## rutile GeO2 [P4_2/mnm, tetragonal], Ti_Ge defect, 1/8 substitution
SevenNet-0 (machine-learned potential) results
ΔE_sub: -3.88 eV

## niobium molybdenum sulfide (NbMoS4) [Cm, monoclinic]
rVV10 results
formation energy from the elements: -1.06 eV/atom

## Pt2Si [Pnma], (010) surface, 3.6 Å film
SevenNet-l3i5 (machine-learned potential) results
E_surf: 1.22 J m-2

## cobalt nickel boride (CoNiB) [Fmmm, orthorhombic], (110) face, 7.2-Å-thick slab
DFT-PBE results
density of states within about 0.2 eV of the Fermi energy: 0.991 states/eV per atom
degree of spin polarisation around E_F: -43.96 %
largest atomic spin magnetic moment: 1.282 μ_B